When the band of the antisymmetric Ga-C stretch of CH3 bonded to Ga (2 modes per cell) at the reacting site after the step Hf-O-H* + GaMe3 → Hf-O-GaMe2* + CH4 (earlier: HfCl4 binds at O-H and loses Cl as HCl, then H2O replaces the grafted group's Cl with OH, releasing HCl (three times)) on SiO₂(101) (α-cristobalite, 4.9 single silanols/nm²) (cell covering 1.6 square nanometres) is calculated with rev-vdW-DF2 (remark: the product may have lower forms), the mean length of the stretching bonds is 1.959 Å.